Compound & Space group & System & Functional & Remark & Result & experimental value \\
\hline
Sr2Ni6Sn & C2/m & +1% uniaxial strain along [100], other dimensions held & DFT (r2SCAN) & - & electronic DOS in a window of about ±0.2 eV centered on the Fermi energy 0.877 states/eV per atom; strain energy Es 0.677 meV atom⁻¹; tension-positive uniaxial stress 1.088 GPa & - \\
PrScSb & I4/mmm, no. 139 & - & DFT (r2SCAN) & - & electronic DOS in a window of about ±0.2 eV centered on the Fermi energy 1.300 states/eV per atom; spin polarization ratio near the Fermi energy 86.51 %; maximum local spin moment 2.347 μ_B & - \\
dizirconium silicide & I4/mcm, no. 140 & -2.4% uniaxial deformation along [110] & v2-sregTM & - & electronic DOS in a window of about ±0.2 eV centered on the Fermi energy 0.553 states/eV per atom & - \\
K2Ru4As3P & Amm2 & - & WC & - & electronic DOS in a window of about ±0.2 eV centered on the Fermi energy 0.534 states/eV per atom & - \\
Ba₄PtSeI₂ & P2/m, no. 10 & in the Ba₄PtSI₂ lattice & hybrid DFT (HSE06) & - & electronic DOS in a window of about ±0.2 eV centered on the Fermi energy 0.443 states/eV per atom & - \\
WMoCr₂C₂ & Pm, no. 6 & - & hybrid DFT (HSE06) & - & electronic DOS in a window of about ±0.2 eV centered on the Fermi energy 0.506 states/eV per atom; G_Hill 167.0 GPa; modulus of elasticity (Hill average) 428.1 GPa; Hill-averaged Poisson ratio 0.282; polycrystalline longitudinal sound velocity 7.283 km/s; polycrystalline shear wave velocity 4.014 km/s & - \\
AsSb₅ & Cm, no. 8 & under biaxial strain of -2.4% in the (001) plane & r²SCAN+D3(BJ) & - & electronic DOS in a window of about ±0.2 eV centered on the Fermi energy 0.078 states/eV per atom; strain energy Es 5.656 meV atom⁻¹; mean in-plane stress (negative in compression) -1.205 GPa & - \\
Mg4IrPtIn2 & P-6m2 & - & DFT (r2SCAN) & - & electronic DOS in a window of about ±0.2 eV centered on the Fermi energy 0.501 states/eV per atom; G_Hill 31.41 GPa; modulus of elasticity (Hill average) 84.63 GPa; elastic stiffness coefficient c11 163.9 GPa; elastic stiffness coefficient c12 106.5 GPa; elastic stiffness coefficient c13 42.20 GPa & - \\
VMoNi8 & P4/m & - & hybrid DFT (HSE06) & - & electronic DOS in a window of about ±0.2 eV centered on the Fermi energy 0.577 states/eV per atom & - \\
Ta4VMn5 & P4/mmm & +2% biaxial strain in the (001) plane & DFT (LDA) & - & electronic DOS in a window of about ±0.2 eV centered on the Fermi energy 0.365 states/eV per atom & - \\
FeNiSe & P-3m1, no. 164 & - & SOGGA & - & electronic DOS in a window of about ±0.2 eV centered on the Fermi energy 0.743 states/eV per atom; spin polarization ratio near the Fermi energy -10.36 %; maximum local spin moment 2.598 μ_B & - \\
double perovskite Pb₂FeMoO₆ & - & - & LDA (VWN) & - & electronic DOS in a window of about ±0.2 eV centered on the Fermi energy 0.200 states/eV per atom; spin polarization ratio near the Fermi energy -97.73 %; maximum local spin moment 3.685 μ_B & - \\
Pt3Ni3Cd2 & Pmmm & spins ferromagnetic & DFT-PBEsol & - & electronic DOS in a window of about ±0.2 eV centered on the Fermi energy 0.947 states/eV per atom; spin polarization ratio near the Fermi energy -31.84 %; maximum local spin moment 0.524 μ_B & - \\
Mg2Pt2ZnIn & P-4m2 & at 2 GPa & WC & - & electronic DOS in a window of about ±0.2 eV centered on the Fermi energy 0.408 states/eV per atom & - \\
Ti5WRu4 & P4/mmm & - & r²SCAN+SOC & - & electronic DOS in a window of about ±0.2 eV centered on the Fermi energy 0.422 states/eV per atom & - \\
NiNb2S4Se2 & C2/m & +1.2% shear strain between [001] and [010] & r²SCAN+D3(BJ) & - & electronic DOS in a window of about ±0.2 eV centered on the Fermi energy 0.175 states/eV per atom; strain energy Es 0.204 meV atom⁻¹; shearing stress 0.276 GPa & - \\
V₃W₂Al & P4/mmm, no. 123 & - & TM & - & electronic DOS in a window of about ±0.2 eV centered on the Fermi energy 0.753 states/eV per atom & - \\
La₂AgAuSn₄ & Amm2, no. 38 & - & WC & - & electronic DOS in a window of about ±0.2 eV centered on the Fermi energy 0.435 states/eV per atom & - \\
V₂CrB₆ & P6/mmm, no. 191 & - & DFT (LDA) & - & electronic DOS in a window of about ±0.2 eV centered on the Fermi energy 0.488 states/eV per atom; spin polarization ratio near the Fermi energy 16.66 %; maximum local spin moment 0.541 μ_B & - \\
Ti3Ru5 & P4/mmm & - & vdW-DF-cx & - & electronic DOS in a window of about ±0.2 eV centered on the Fermi energy 0.878 states/eV per atom & - \\
Ca2MgAg4Ga3 & P-4m2 & - & r²SCAN+SOC & - & electronic DOS in a window of about ±0.2 eV centered on the Fermi energy 0.446 states/eV per atom & - \\
CoNi2Ge4 & R-3m & - & DFT-PBEsol & - & electronic DOS in a window of about ±0.2 eV centered on the Fermi energy 0.417 states/eV per atom & - \\
ZrCoGa₂ & Cmcm, no. 63 & - & DFT (LDA) & - & electronic DOS in a window of about ±0.2 eV centered on the Fermi energy 0.523 states/eV per atom & - \\
Ti₃Si & Fm-3m, no. 225 & - & optB86b-vdW & - & electronic DOS in a window of about ±0.2 eV centered on the Fermi energy 1.077 states/eV per atom; average vF 2.048 10⁵ m/s; spin polarization ratio near the Fermi energy -32.10 %; G_Hill 36.60 GPa; modulus of elasticity (Hill average) 100.8 GPa; elastic stiffness coefficient c11 154.4 GPa & - \\
Au₈Ge & I4/mmm, no. 139 & - & hybrid DFT (HSE06) & doubtful & electronic DOS in a window of about ±0.2 eV centered on the Fermi energy 0.235 states/eV per atom & - \\
Ca2Ti2O5 & P4/mmm & - & hybrid DFT (HSE06) & - & electronic DOS in a window of about ±0.2 eV centered on the Fermi energy 0.112 states/eV per atom; G_Hill 71.42 GPa; modulus of elasticity (Hill average) 186.1 GPa; elastic stiffness coefficient c11 347.6 GPa; elastic stiffness coefficient c12 167.4 GPa; elastic stiffness coefficient c13 75.26 GPa & - \\
hexagonal C40 titanium disilicide & - & under biaxial strain of -2% in the (10-10) plane & DFT (r2SCAN) & - & electronic DOS in a window of about ±0.2 eV centered on the Fermi energy 0.363 states/eV per atom; strain energy Es 14.90 meV atom⁻¹; mean in-plane stress (negative in compression) -8.899 GPa & - \\
VNb₅Sn₂ & P-4m2, no. 115 & under biaxial strain of +1.6% in the (100) plane & DFT (r2SCAN) & doubtful: the cells may differ in a second way, such as a distortion that only some of them made, so their differences needn't come from the stated change & electronic DOS in a window of about ±0.2 eV centered on the Fermi energy 1.185 states/eV per atom; strain energy Es 3.398 meV atom⁻¹; mean in-plane stress (negative in compression) 3.697 GPa & - \\
Eu₂MgZnAl₆ & C222, no. 21 & - & DFT (r2SCAN) & - & electronic DOS in a window of about ±0.2 eV centered on the Fermi energy 0.563 states/eV per atom; spin polarization ratio near the Fermi energy 55.41 %; maximum local spin moment 6.897 μ_B & - \\
TaZn7 & Fm-3m & +3% uniaxial strain along [111] & WC & - & electronic DOS in a window of about ±0.2 eV centered on the Fermi energy 0.301 states/eV per atom & - \\
AuSnBi & R-3m, no. 166 & - & rev-vdW-DF2 & - & electronic DOS in a window of about ±0.2 eV centered on the Fermi energy 0.428 states/eV per atom; total energy with respect to the I4mm structure 48.43 meV atom⁻¹ & - \\
L12 FePd₃ & Pm-3m, no. 221 & 5 GPa & WC & - & electronic DOS in a window of about ±0.2 eV centered on the Fermi energy 0.722 states/eV per atom; spin polarization ratio near the Fermi energy -43.80 %; maximum local spin moment 3.356 μ_B & FePd3 (Cu3Au type, Pm-3m) at ambient pressure: ordered moment 2.7 μB (for Fe) \\